First-principles data

- Al₁₂IO₂₄SbSr₈ in #215: r2SCAN meta-GGA theoretical VBM–CBM gap 1.96 eV
- C₁₁Sc₉Ta₂Ti₂ in #2: a learned potential, on a structure that the potential relaxed and DFT didn't mean atomic volume of the structure optimised with a machine-learned potential and not with DFT 13.15 Å³ per atom, energy of formation ΔEf from a machine-learned interatomic potential at the geometry optimized with that potential rather than DFT -0.678 eV per atom, ΔE_MLIP vs. competing phases (MLIP-relaxed, not DFT-relaxed) 70 meV atom⁻¹
- AlZr3Ti5WO20 in P-1: r2SCAN meta-GGA shear modulus 87 GPa, Young's modulus 227 GPa
- CaGa₄Nb₂ in #139: r2SCAN meta-GGA shear modulus 64 GPa, Young's modulus 160 GPa
- Ba₂₄LaO₂₅ in #87: SCAN E_form -2.81 eV per atom
- Be₂CuGaHgTe₅ in #20, interstitial H atom (Hᵢ): the study of a defect (r2SCAN+rVV10, against HSE06's band edges) defect formation energy (DFE) with EF at the center of the band gap, under defect-favoring growth conditions 1.73 eV
- BiSc3(BO3)4 in R32: r2SCAN meta-GGA net magnetic moment μ 0.00 μ_B/atom
- Ca₃F₁₆Th₃ in #150, (11-21) surface: r2SCAN+rVV10 (remark: may be polar) surface formation energy 0.74 J/m^2
- silver arsenide (Ag₃As) in #59, (101) surface, slab: large: BEEF-vdW, on RPBE's structures E_ads(S) from BEEF-vdW 0.05 eV
- AsS₃Ta₃ in #176: r2SCAN meta-GGA volume per atom 19.9 Å³ per atom
- Hg₂S₃Zn in #36: r2SCAN+rVV10 E_form -0.45 eV per atom
- KNb₈O₁₄ in #164: r2SCAN meta-GGA bulk modulus 211 GPa